We ran r2SCAN+rVV10 on Pm-3m CsPbF3(100) on P42/mnm SnO2(100) and found that its work of separation is 0.925 J/m², its shortest distance across is 2.07 Å and its interface dipole is -4.41 eV.
When amorphous SiO2 with a Cr3Pt overlayer is calculated with r2SCAN with HSE06 band edges (remark: a learned potential made the glass; doubtful), the hole barrier is 4.93 eV.